Computed values

- In$_4$BaAs$_2$ (space group No. 166): DFT (r2SCAN) volume 28 Å³/atom
- TaPtSSe$_3$ (space group No. 156): DFT (r2SCAN) density of states within about 0.2 eV of the Fermi level 0.362 states/eV per atom
- SrO$_2$ (space group No. 15): vdW-DF-cx calculated band gap 2.8 eV
- Mn$_2$SbN (space group No. 187): r²SCAN+rVV10 (remark: not the ground state) net magnetic moment 2.0 μB/atom
- Ti2PdNi3Al2 (space group P3m1), +2% uniaxial strain along [1-100], other dimensions held: vdW-DF2 density of states within about 0.2 eV of the Fermi level 0.767 states/eV per atom
- C$_6$H$_{10}$S$_6$ (space group No. 5), at 6 GPa: r²SCAN+D3(BJ) lattice constant a 13.99 Å, lattice constant b 4.806 Å, lattice constant c 7.131 Å, density 2.024 g/cm³, mean distance to the nearest neighbour 1.284 Å, mean distance from the S site to its first shell of neighbours 1.635 Å
- PdIn$_5$ (space group No. 123): r²SCAN+rVV10 formation energy -0.2 eV/atom
- Ag4SiGeS6 (space group P1), +2% uniaxial strain along [100], other dimensions held: hybrid DFT (HSE06) calculated band gap 1.9 eV
- HfSc$_2$Cu (space group No. 123): hybrid DFT (HSE06) (remark: doubtful: it includes the strain energy of another functional's geometry) formation energy -0.1 eV/atom
- BaClI (space group No. 12): rev-vdW-DF2 volume 41 Å³/atom
- Sn$_3$SiS$_4$Se$_4$ (space group No. 10): r²SCAN+D3(BJ) mean distance from the Si site to its 6 nearest neighbours 2.456 Å
- Zr$_2$Si (space group No. 189): DFT (LDA) (remark: doubtful: it includes the strain energy of another functional's geometry) energy relative to the P4/nmm structure -36.11 meV/atom
- C$_{10}$H$_{10}$Cl$_2$CdN$_6$O$_2$ (space group No. 2): HSE12s calculated smallest direct gap 3.989 eV
- Sr8SnPbO12 (space group R-3): PET-MAD-S 1.6+D3(BJ) (machine-learned potential) volume 16 Å³/atom
- Nb$_4$Mo$_2$Si$_3$Ge (space group No. 8): PET-OMat-S (machine-learned potential) transverse speed of sound in a polycrystal 3.703 km/s, elastic Debye temperature 489.1 K
- ZrAu$_8$ (space group No. 139): MACE-MPA-0 (machine-learned potential) bulk modulus 130 GPa
- Mn2FeNi2CoAl2 (space group P-4m2), on the lattice of Mn2FeIr2CoAl2: PBEsol+DMFT calculated band gap 0.0 eV
- CdSc$_2$Zr (space group No. 123): DFT (r2SCAN) lattice constant a 3.298 Å, lattice constant c 8.434 Å, density 5.314 g/cm³, mean distance to the nearest neighbour 3.119 Å, shortest distance from Zr to its first shell of neighbours 3.195 Å, longest distance from Zr to its first shell of neighbours 3.298 Å
- Ba2Cu2BiAs (space group P-6m2), P-6m2 order with 0% unlike pairs: DFT-PBEsol density of states within about 0.4 eV of the Fermi level 0.296 states/eV per atom
- Mg2CdZnTe4 (space group Cm), -1% uniaxial strain along [001]: DFT (r2SCAN) hole mass (harmonic mean over directions) 0.396 m_e, energy relative to the unstrained cell 0.475 meV/atom, uniaxial stress, positive in tension -0.431 GPa
- Cs$_2$SiH$_6$ (space group No. 225), +2% uniaxial strain along [001], other dimensions held: hybrid DFT (HSE06) mean distance to the nearest neighbour 1.933 Å, shortest distance from Si to its first shell of neighbours 1.608 Å, longest distance from Si to its first shell of neighbours 1.609 Å
- Cd$_6$SeTe$_5$ (space group No. 156): DFT (r2SCAN) formation energy -0.6 eV/atom
- PrSeCl (space group P4/nmm): SevenNet-0 (machine-learned potential) (remark: without LO-TO splitting) highest zone-center phonon frequency 238 cm-1
- AlPGeS (space group P3m1), on the lattice of AlPSiS: HSE06+D3 calculated smallest direct gap 2.800 eV, shear modulus (Hill average) 19.69 GPa, Young's modulus (Hill average) 50.27 GPa, elastic constant C11 149.8 GPa, elastic constant C12 35.73 GPa, elastic constant C13 10.45 GPa